Calculated properties

Within evGW@r2SCAN, Mg3PbZn2S6 in P1, triclinic (keeping the Mg3HgZn2S6 lattice) is found to have a calculated min. direct gap of 3.602 eV.